First-principles data

tetragonal zirconium dioxide (+2% uniaxial strain along [110]) was studied in PBE (remark: doubtful), where its hole mass (harmonic mean over directions) equals 1.417 m_e.
GaAlP2 in P-4m2 (+1.2% biaxial strain in the (110) plane) was studied in LDA, where its mean electron effective mass equals 0.35 electron masses.